First-principles data

When potassium on the zirconium site (KZr) in ordered Hf₀.₅Zr₀.₅O₂ [P2₁] (an ordered alloy) is calculated with HSE06, the lowest stable net charge is -3 e.
When niobium on the magnesium site (NbMg) in ordered Mg₀.₁₂₅Zn₀.₈₇₅Se [F-43m] (an ordered alloy) is calculated with r2SCAN with HSE06 band edges (remark: a further charge may be stable), the lowest stable net charge is 0.00 e.
When ruthenium in an interstitial position (Ruᵢ) in 1T-HfS₂ is calculated with DD-RSH-CAM (remark: a lower state may be missing; a charge may not be stable; a further charge may be stable; this method missed its lab check), the lowest stable net charge is -1 e.
When Bi on Zn's site in MgZnSe2 [P-4m2] (an ordered alloy) is calculated with HSE06 (remark: a further charge may be stable), the lowest stable net charge is -1 e.